Calculated properties

Formula  Method  Remark  Inverse interfacial capacitance density in the optical limit [m²/F]  Added EOT (electronic response only) [angstrom]
Fm-3m HfO2(111) (distorted by relaxation) on a Fm-3m TaN(100) substrate  r2SCAN+rVV10  an idealized interface; this method failed its lab check  -0.3  -0.1